* ruthenium monoaluminide (RuAl) [Pm3̄m, cubic], ledge along [11̄0] on the (110)-oriented surface, unreconstructed, one layer high, from the vicinal (3 3 -1) surface with terraces 8.9 Å wide, second lowest-energy edge termination in PBEsol at midway chemical potentials, whose least coordinated atom is Ru with 7 neighbours, with 0.5 fewer Al atoms per period than the crystal and its terraces would have, mean over the Ru atoms with 10 neighbours within 3.09 Å: DFT-PBEsol outward displacement from the bulk site (normal to the vicinal surface) -0.03 Å, mean change in its bond lengths from the bulk -1.1 %, centre of its occupied d states (relative to the Fermi level) -1.96 eV